Task: estimate the DFT (PBEsol) result for rhombohedral lead zirconate in R3c.
Answer: net moment 0.00 μB/atom

Q: What does PBE+U, of the electrons alone, at long wavelengths give for spinel ZnCr2Se4?
A: The birefringence is 0.000 and the refractive index is 3.425.